1. ZB indium monophosphide, silicon in an interstitial position ($\mathrm{Si_{i}}$), charge state +2: r2SCAN distance between Si and its 4 nearest P neighbours 2.44 Å, radial force constant k$_{r}$ between Si and each of its 4 nearest P neighbours 1.9 eV/Å², distance between Si and its 6 nearest In neighbours 3.17 Å, radial force constant k$_{r}$ between Si and each of its 6 nearest In neighbours 2.1 eV/Å²